DFT results

| formula | symmetry | theory | change in cohesive energy on going from DFT to diffusion QMC [eV per atom] |
|---|---|---|---|
| chlorine(V) fluoride | Pnma | diffusion Monte Carlo on cohesion (with LDA's fixed nodes, against r²SCAN) | -0.27 |
| B3 beryllium telluride | - | diffusion Monte Carlo on cohesion (with LDA's fixed nodes, against r²SCAN) | -0.10 |